Calculated properties

| crystal | space group | theory | result |
|---|---|---|---|
| Ba7InSb2O2 | I4/mmm | r2SCAN+rVV10 | Bader partial charge averaged over Ba sites 1.25 e; Bader partial charge averaged over In sites -1.98 e; Bader partial charge averaged over Sb sites -1.91 e; Bader partial charge averaged over O sites -1.49 e |
| AgAu2Te4 | I41/a, tetragonal | r2SCAN+rVV10 | Bader partial charge averaged over Ag sites 0.18 e; Bader partial charge averaged over Au sites -0.24 e; Bader partial charge averaged over Te sites 0.08 e |